Task: estimate the r2SCAN meta-GGA result for Cd incorporated on the Ta sublattice in TaSi2 [P6222] (remark: not checked against measurements).
Answer: solution energy (against bulk Cd and bulk Ta) 4.76 eV

Q: What does PBEsol on r2SCAN geometries give for a single Mg interstitial in H-free a-SiOC containing 9% C (q = +2, EF = Eg/2 above the VBM, average of the lowest-energy sites of all cells) (remark: not checked against measurements; the glass is a bond-switching model)?
A: The solution energy (against bulk Mg) is -0.07 eV and the solution energy (against a free Mg atom) is -1.79 eV.

Task: estimate the RPBE on r2SCAN geometries result for Zr on Mo's site in Mo3Al [Pm-3n] (rich limits set by the pure elements or spontaneous vacancies, ignoring other compounds) (remark: not checked against measurements).
Answer: solution energy (Mo-rich, Zr from bulk Zr) 0.25 eV and solution energy (Al-rich, Zr from bulk Zr) -0.06 eV

Task: estimate the PBEsol on r2SCAN geometries result for Rh incorporated on the Si sublattice in RuSi [Pm-3m] (element-rich limits at μi = μi(pure element) or where a vacancy formation energy reaches zero, other compounds neglected) (remark: not checked against measurements).
Answer: solution energy (Ru-rich, Rh from bulk Rh) 1.31 eV and solution energy (Si-rich, Rh from bulk Rh) 2.23 eV

Task: estimate the PBEsol on r2SCAN geometries result for Fe incorporated on the Ta sublattice in TaC [Fm-3m] (element-rich limits at μi = μi(pure element) or where a vacancy formation energy reaches zero, other compounds neglected) (remark: not checked against measurements).
Answer: solution energy (Ta-rich, Fe from bulk Fe) 2.21 eV and solution energy (C-rich, Fe from bulk Fe) 1.78 eV

Q: What does r2SCAN meta-GGA give for interstitial Zn in CoSi2 [Fm-3m] (remark: not checked against measurements; it pushes an atom of Co off its site)?
A: The solution energy (against bulk Zn) is 1.52 eV.

Q: What does r2SCAN meta-GGA give for an interstitial S atom in VSi2 [P6222] (energetically preferred site, S with 4 Si and 4 V neighbors, referenced to S2 gas) (remark: not checked against measurements)?
A: The solution energy (without zero-point energy) is 4.76 eV and the solution energy (with zero-point energy) is 4.80 eV.

Q: What does RPBE on r2SCAN geometries give for Sn incorporated on the N sublattice in VN [P-6m2] (element-rich limits at μi = μi(pure element) or where a vacancy formation energy reaches zero, other compounds neglected) (remark: not checked against measurements)?
A: The solution energy (V-rich, Sn from bulk Sn) is 9.64 eV and the solution energy (N-rich, Sn from bulk Sn) is 11.59 eV.

Q: What does optB86b-vdW on r2SCAN geometries give for Os incorporated on the Mo sublattice in MoN [Pnma] (element-rich limits at μi = μi(pure element) or where a vacancy formation energy reaches zero, other compounds neglected) (remark: not checked against measurements; the perfect host can distort, which makes this less sure)?
A: The solution energy (Mo-rich, Os from bulk Os) is 2.61 eV and the solution energy (N-rich, Os from bulk Os) is 1.53 eV.

Q: What does PBEsol on r2SCAN geometries give for an interstitial Mn atom in Ti2CN [I41/amd] (alloy with ordered site occupancies) (remark: not checked against measurements)?
A: The solution energy (against bulk Mn) is 6.30 eV.

Task: estimate the PBEsol on r2SCAN geometries result for an interstitial Co atom in Mo3Si [Pm-3n] (remark: not checked against measurements).
Answer: solution energy (against bulk Co) 4.44 eV

Q: What does r2SCAN meta-GGA give for Si incorporated on the Ru sublattice in Ru2Al3 [I4/mmm] (element-rich limits at μi = μi(pure element) or where a vacancy formation energy reaches zero, other compounds neglected) (remark: not checked against measurements; may not be converged with the cell's size)?
A: The solution energy (Ru-rich, Si from bulk Si) is 2.20 eV and the solution energy (Al-rich, Si from bulk Si) is 0.29 eV.

Q: What does r2SCAN on r2SCAN+rVV10 geometries give for one He atom in amorphous CaMgSi2O6 (at one cell's lowest site, centred 2.9 Å from the nearest atom of the undisturbed glass, closest contact He to O 2.91 Å) (remark: not checked against measurements; a learned potential made the glass)?
A: The solution energy (from the free gas, negative if bound) is 0.00 eV.

Task: estimate the PBEsol on r2SCAN geometries result for Ga on Ni's site in Ni2Si [Pnma] (the lowest of the inequivalent sites) (remark: not checked against measurements).
Answer: solution energy (against bulk Ga and bulk Ni) 1.57 eV

Q: What does PBEsol on rescaled r2SCAN geometries give for an interstitial Cl atom in RhSi [Pnma] (minimum-energy configuration, Cl uptake from Cl2 gas) (remark: not checked against measurements)?
A: The solution energy (without zero-point energy) is 4.90 eV and the solution energy (with zero-point energy from r2SCAN) is 4.94 eV.

Q: What does RPBE on r2SCAN geometries give for Ga incorporated on the Zr sublattice in ZrSi2 [Cmcm] (remark: not checked against measurements)?
A: The solution energy (against bulk Ga and bulk Zr) is 4.12 eV.

Task: estimate the r2SCAN meta-GGA result for Be incorporated on the Mo sublattice in MoC [P-6m2] (element-rich limits at μi = μi(pure element) or where a vacancy formation energy reaches zero, other compounds neglected) (remark: not checked against measurements).
Answer: solution energy (Mo-rich, Be from bulk Be) 4.21 eV and solution energy (C-rich, Be from bulk Be) 3.78 eV

Q: What does r2SCAN meta-GGA give for Sc incorporated on the Hf sublattice in HfB2 [P6/mmm] (element-rich limits at μi = μi(pure element) or where a vacancy formation energy reaches zero, other compounds neglected) (remark: not checked against measurements; may not be converged with the cell's size)?
A: The solution energy (Hf-rich, Sc from bulk Sc) is -0.11 eV and the solution energy (B-rich, Sc from bulk Sc) is -3.32 eV.

Task: estimate the RPBE on r2SCAN geometries result for Be incorporated on the Ti sublattice in Ti2AlN [P63/mmc] (remark: not checked against measurements).
Answer: solution energy (against bulk Be and bulk Ti) 2.53 eV

Q: What does r2SCAN meta-GGA give for Os incorporated on the Al sublattice in V2AlC [P63/mmc] (remark: not checked against measurements)?
A: The solution energy (against bulk Os and bulk Al) is 0.79 eV.

Task: estimate the PBEsol on r2SCAN geometries result for Ag incorporated on the Si sublattice in Ni3Si [Pm-3m] (remark: not checked against measurements).
Answer: solution energy (against bulk Ag and bulk Si) 3.60 eV

Task: estimate the r2SCAN+rVV10 on rescaled r2SCAN geometries result for an interstitial O atom in PtAl2 [Fm-3m] (minimum-energy configuration, O uptake from O2 gas) (remark: not checked against measurements; the lowest interstitial has a host atom off its site, which may take a high barrier to reach; in the undisturbed crystal it would dissolve less, bind to vacancies more strongly and perhaps move faster).
Answer: solution energy (without zero-point energy) -2.45 eV and solution energy (with zero-point energy from r2SCAN) -2.43 eV

Q: What does PBEsol on r2SCAN geometries give for Zr incorporated on the Si sublattice in IrSi [Pnma] (element-rich limits at μi = μi(pure element) or where a vacancy formation energy reaches zero, other compounds neglected) (remark: not checked against measurements)?
A: The solution energy (Ir-rich, Zr from bulk Zr) is -0.38 eV and the solution energy (Si-rich, Zr from bulk Zr) is 1.08 eV.

Task: estimate the PBEsol on rescaled r2SCAN geometries result for interstitial Br in NiSi [Pnma] (most stable site, Br takes a site of Si and pushes that atom out, Br next to 6 Ni and 3 Si, one Si atom moved from its own site to a site of Ni, host Ni displaced off the lattice sites, Br taken from Br2 gas) (remark: not checked against measurements; the small cell strains the interstitial, raising its energy).
Answer: solution energy (without zero-point energy) 5.14 eV and solution energy (with zero-point energy from r2SCAN) 5.15 eV